DFT results

r2SCAN run on Co13 Fe4 Sm2 (space group C2/m) finished: K0 = 151 GPa
r2SCAN run on Mg1 Pd5 Sb1 (space group P4/mmm) finished: K0 = 140 GPa
r2SCAN+rVV10 run on Cd1 La3 O1 (space group Imma) finished: K0 = 68 GPa
r2SCAN run on Pt2 Ta1 (space group Cmcm) finished: K0 = 265 GPa
r2SCAN run on La1 Rh1 Si3 (space group I4mm) finished: K0 = 122 GPa
r2SCAN run on Cd1 Pt2 Se3 (space group P-3m1) finished: K0 = 68 GPa
r2SCAN+U run on Cs1 Fe1 O8 S2 (space group P-3) finished: K0 = 29 GPa
r2SCAN run on Ba2 Cl1 Cu1 O2 (space group R-3m) finished: K0 = 47 GPa